DFT results

Formula	Case	Functional	Remark	Quadrupole coupling C_Q of ¹⁷O [MHz]	Field-gradient asymmetry η
InGaZnO₄ (amorphous, low density, 5.24 g/cm³)	O atom (neighbours Zn at 1.83 Å (which has 4 O), Zn at 1.95 Å (4 O), In at 2.13 Å (5 O); 2.4 Å from the defect) at interstitial H (charge -1; as H on metal; nearest metals In at 1.8 Å, In at 1.9 Å, Zn at 2.8 Å, Zn at 3.0 Å and Zn at 3.3 Å)	HSE06 on r2SCAN geometries	such values missed their lab check; a learned potential made the glass; usually not the lowest form at this charge; includes a lasting rearrangement of the glass	5.19	0.12